crystal & symmetry & system & method & remark & result \\
\hline
amorphous In-Ga-Zn oxide (In:Ga:Zn = 3:2:1) & - & O atom (bonded to 2 In, 1 Ga and 1 Zn; 3.84 Å from the defect) at an O vacancy (charge +2; the missing O was bonded to 2 In, 1 Ga and 1 Zn; nearest metals In at 2.3 Å, In at 2.3 Å, Ga at 2.3 Å, Zn at 2.4 Å and Ga at 3.6 Å) & LAK on r²SCAN geometries & such values missed their lab check; a learned potential made the glass; includes a lasting rearrangement of the glass & ¹⁷O quadrupolar coupling constant C_Q -3.19 MHz \\
gaseous TeI3 & - & name: tellurium triiodide & binary-encounter-Bethe (BEB) theory on G0W0 levels//ωB97X-D3(BJ) & this method missed its lab check & peak total electron-impact ionisation cross-section 22.8 Å² \\
α-cristobalite SiO2(101) slab terminated by 4.9 single Si–OH groups per nm² of surface & - & etch step (*CH2)SiF3 + HCl(g) → *CH3 + SiClF3(g) (HCl breaking the last Si-C back bond), supercell cross-section 1.63 nm² & r²SCAN+rVV10 & this method missed its lab check on barriers & energy barrier from the adsorbed reactants to the transition state 2.03 eV; ΔETS vs. isolated reactants 1.59 eV; reverse activation energy relative to the adsorbed products 2.32 eV \\
gaseous SiCl3(NHMe) & - & name: trichloro(methylamino)silane & binary-encounter-Bethe (BEB) theory on G0W0 levels//ωB97X-D3(BJ) & not checked against measurements & total cross section for ionization by electron impact at 12 eV 0.240 Å²; total cross section for ionization by electron impact at 15 eV 2.12 Å²; total cross section for ionization by electron impact at 20 eV 6.40 Å²; total cross section for ionization by electron impact at 30 eV 12.4 Å²; total cross section for ionization by electron impact at 50 eV 17.2 Å²; total cross section for ionization by electron impact at 70 eV 18.1 Å² \\
a-Al2O3/a-InGaZn4O7 stack & - & O atom (bonded to 3 Al at 1.77 to 1.85 Å; 1.6 Å into the amorphous Al2O3 from the interface) in a stack & HSE06 ΔSCF & atoms' shifts narrowly missed their lab check; one small model of the interface & ΔEB(O 1s) referenced to the average line position inside the a-Al2O3 layer -0.30 eV \\
clean Mo(110) & - & C atom (bonded to 2 H, C and P) of intact adsorbed BuPO3H2, areal coverage of 0.65 per square nanometer & r²SCAN on r²SCAN+rVV10 geometries & - & net Bader charge of the carbon atom in the ground state -0.67 e \\
amorphous indium gallium oxide with an atomic In:Ga ratio of 1:5 & - & O atom (bonded to 3 Ga; to 4 Ga without the defect; 2.95 Å from the defect) at an O vacancy (charge 0; the missing O was bonded to 3 Ga; nearest metals Ga at 1.5 Å, Ga at 1.8 Å, Ga at 2.4 Å, Ga at 2.9 Å and In at 3.6 Å) & LAK on r²SCAN geometries & such values missed their lab check; a learned potential made the glass & ¹⁷O quadrupolar coupling constant C_Q -3.23 MHz \\
CH2CHCH2 adsorbed on Si-terminated IrSi(011) (axes b < a < c) precovered with 15.3 Si per nm² & - & cell cross-section 1.57 nm^2 & rev-vdW-DF2 & this method missed its lab check on clean surfaces; the surface itself rearranges; an adsorbed state may be short-lived; the layer is metastable & formation energy w.r.t. CH4(g) + H2(g) 1.82 eV; E_ads − E_ads(clean surface), positive if weaker -0.04 eV \\
amorphous indium zinc oxide with an atomic In:Zn ratio of 1:5 & - & O atom (bonded to 1 In and 3 Zn; 2.93 Å from the defect) at interstitial H (charge -1; as H on metal; nearest metals Zn at 1.6 Å, In at 1.9 Å, Zn at 2.2 Å, Zn at 3.1 Å and In at 3.2 Å) & DFT-r2SCAN & not checked against measurements; a learned potential made the glass; usually not the lowest form at this charge; includes a lasting rearrangement of the glass; without the cell's charged background, about 0.2 eV higher per unit of positive charge; with the core hole its sign may differ & initial-state O 1s core-level shift (CLS) from the mean O binding energy in the defect-free film -0.29 eV; initial-state oxygen 1s core-electron binding energy minus that of the same atom without the defect -0.28 eV \\
Si & Fd-3m, cubic & Si-site Ir impurity at the 90-degree Shockley partial dislocation, Burgers vector 1/6⟨112⟩, line along ⟨110⟩, glide plane (111), core structure: glide set, with the single-period reconstruction, one defect per 15.4 Å of line & DFT-r2SCAN & this method missed its lab check & binding energy to the dislocation (positive = attractive) at a Fermi level 0.08 eV above the VBM 0.57 eV; binding energy to the dislocation (positive = attractive) at a Fermi level 0.59 eV above the VBM 1.32 eV \\
clean TiN(100) & - & N atom (in C12H29N3Ta; bonded to 2 C and Ta) of the adsorbed product of the step Ta(NtBu)(NEt2)3 → Ta(NtBu)(NEt2)2* + NEt2*, areal coverage of 0.86 per square nanometer & RPBE ΔSCF on r²SCAN+rVV10 geometries & not checked against measurements; the product may have lower forms; the hole is probably overscreened in this small cell & core-level N 1s binding-energy shift (relative to N bonded to 2 C and Ta in gaseous Ta(NtBu)(NEt2)3, after adding the adsorbate-free surface's work function) -0.99 eV \\
V2N & P-31m, trigonal & Y solute, chemical-potential range limited by precipitation of the pure elements or by vacancies forming spontaneously, without other compounds as competing phases & PBEsol on r²SCAN geometries & the same calculation in r2SCAN missed its lab check & activation energy for V-vacancy-mediated diffusion at equilibrium under V-rich conditions, referenced to the most stable site 5.22 eV; equilibrium activation energy Q for diffusion via V vacancies in the N-rich limit, measured from its lowest-energy site 3.54 eV \\